First-principles data

DFT-HSE06 run on SiH2 [C2/m, monoclinic] finished: calculated bandgap energy = 3.58 eV
r2SCAN+rVV10 run on KTaB2O6 [Pmn21] finished: formation enthalpy = -2.79 eV per atom
anisotropic Eliashberg theory in PBEsol run on SrSn5 [P6/mmm, hexagonal] finished: critical temperature within the anisotropic Migdal–Eliashberg formalism = 4.4 K
PBEsol, with the gap widened to HSE06's run on KMgH3 [Pm-3m], carriers: holes finished: ε∞ (scissor-corrected to the HSE06 gap) = 3.3, static dielectric constant ε0 with a scissor correction to the HSE06 gap = 9.0
DFT-HSE06 run on NaAuO2 [C2/m] finished: calculated bandgap energy = 3.06 eV
r2SCAN+rVV10 run on CaLaBi [I4/mmm, tetragonal] finished: formation enthalpy = -0.92 eV per atom
DFT-r2SCAN run on LiMg2Ru [Fm-3m] finished: solar absorptance αs (flat surface) = 35 %, localized surface plasmon resonance quality factor −ε1/ε2 at 633 nm = 0.41, optical reflectivity at a wavelength of 633 nm = 58 %, visible light transmittance of a film 10 nm thick = 33 %, reflectance contrast between polarisations at 633 nm = 0 points, intermediate principal plasma energy normalized to the largest = 1
r2SCAN+rVV10 run on Ba2NiRhBr [P-6m2, hexagonal] finished: cell volume per atom = 28.4 Å³/atom